According to HSE, orthorhombic Hf2NbZr3GeSi2 (Amm2) (remark: doubtful: the cell and its end members may not have kept one structure) has an alloy formation enthalpy from the P-62m parent compounds Hf3Zr3GeSi2 and Nb3Zr3GeSi2 of -14.01 meV/atom. At the HSE level, orthorhombic HfNb2Zr3GeSi2 (Amm2) (remark: doubtful: the cell and its end members may not have kept one structure) shows an alloy formation enthalpy from the P-62m parent compounds Hf3Zr3GeSi2 and Nb3Zr3GeSi2 of -14.84 meV/atom.